Calculated properties

r²SCAN predicts that Zr2Al3 (Fdd2) (-2% biaxial strain in the (001) plane) has an atomic volume of 18.1 A^3/atom.
HSE06 predicts that monoclinic ordered Mg0.25Zn0.75HfN2 (C2) has a calculated band gap of 3.34 eV.
PBEsol gives Sc4Fe2O (I4/mmm) an atomic volume of 16.4 A^3/atom.
PBEsol+DMFT gives TaCo2Al (Fm-3m) (+1% biaxial strain in the (110) plane) a largest lasting magnetic moment of any d shell in the paramagnetic regime of 0.487 μ_B, a largest unscreened (instantaneous) d-shell local moment of 1.456 μ_B and an effective mass enhancement of 1.862.
HSE06 gives monoclinic La7YO12 (Pm) (+1.6% biaxial strain in the (001) plane, other dimensions held) a calculated lowest direct bandgap of 4.245 eV, a strain energy of 5.342 meV/atom and an avg. in-plane stress (+ = tension) of 3.517 GPa.
PBEsol predicts that orthorhombic ordered AlP0.4As0.2Sb0.4 (Imm2) (at 1.5 GPa) has a direction-averaged hole mass mh (harmonic mean) of 0.247 m_e.
r²SCAN gives Sc3MnPd4 (P4/mmm) a mean density of states in a window of roughly ±0.2 eV centred on EF of 0.561 states/eV per atom, a spin polarization near the Fermi level of 1.90 % and a highest spin moment of any atom of 3.881 μ_B.
rev-vdW-DF2 predicts that Sc4ZrCd5 (P4/mmm) (on the lattice of Sc4ZrZn5) has a mean density of states in a window of roughly ±0.2 eV centred on EF of 1.123 states/eV per atom.
PBEsol predicts that tetragonal MgCdSc3Ag (I4/mmm) (-2% biaxial strain in the (110) plane) has a mean density of states in a window of roughly ±0.4 eV centred on EF of 1.013 states/eV per atom, a strain energy of 4.839 meV/atom and an avg. in-plane stress (+ = tension) of -1.600 GPa.
r²SCAN predicts that tetragonal Mg2GeO4 (I-42d) (+1.5% biaxial strain in the (001) plane) has a strain energy of 1.961 meV/atom and an avg. in-plane stress (+ = tension) of 1.994 GPa.
HSE06 gives rhombohedral In3Ga4P4As3 (R3m) (-1.5% biaxial strain in the (0001) plane) (remark: doubtful: the cell may not be fully relaxed) a calculated lowest direct bandgap of 1.021 eV.
MS-PBEl gives orthorhombic Cr4Mn3Ru (Pmmm) a mean density of states in a window of roughly ±0.2 eV centred on EF of 1.327 states/eV per atom.
r²SCAN gives BaIrGeO6 (P312) (+2% biaxial strain in the (0001) plane, other dimensions held) (remark: doubtful: the average over energy may be far from the value at the Fermi level itself, and can even change the other way) a mean density of states in a window of roughly ±0.2 eV centred on EF of 0.185 states/eV per atom.
LDA gives Bi2SSe2 (R3m) an atomic volume of 26.2 A^3/atom.
r2SCAN+rVV10+SOC gives Ta8Co2AlGa (P422) (-2% biaxial strain in the (001) plane) a mean density of states in a window of roughly ±0.4 eV centred on EF of 0.726 states/eV per atom.
HSE06 gives orthorhombic Ag3InAl2Se6 (I212121) a calculated lowest direct bandgap of 1.772 eV and a ΔE relative to the I-4 configuration of 0.830 meV/atom.
PBEsol predicts that Hf2CrMoN2 (Amm2) has an atomic volume of 12.9 A^3/atom.
HSE06 gives tetragonal Mg2Y3 (P4/mmm) (at 1.5 GPa) a mean density of states in a window of roughly ±0.2 eV centred on EF of 0.797 states/eV per atom.
PBEsol predicts that tetragonal La2Mg5Si3 (P4mm) has an optical reflectance for 589 nm light of 55.00 %, an index of refraction at 589 nm of 3.357, a k at 589 nm of 3.295, an index of refraction at 193 nm of 0.718 and a k at 193 nm of 2.102.
PET-OMAD-S (machine-learned potential) predicts that monoclinic Hf10PdPt (C2/m) has an incompressibility of 109 GPa.
r²SCAN predicts that triclinic ordered Pd5Se0.5S3.5 (P1) (-2% uniaxial strain along [010]) has a longest Pd–neighbour distance in the first coordination sphere of 2.686 Å and a mean lateral strain ε_lat of 0.855 %.
r²SCAN predicts that trigonal InGaNSb (P3m1) (at 12 GPa) has a volumetric change of -14.67 %.
r2SCAN+SOC gives trigonal MgYRh2Sn2 (P-3m1) a mean density of states in a window of roughly ±0.2 eV centred on EF of 0.439 states/eV per atom.
HISS predicts that rhombohedral NiCo2HfO6 (R3) (+2.4% biaxial strain in the (0001) plane) has a direction-averaged hole mass mh (harmonic mean) of 6.392 m_e and a highest spin moment of any atom of 1.754 μ_B.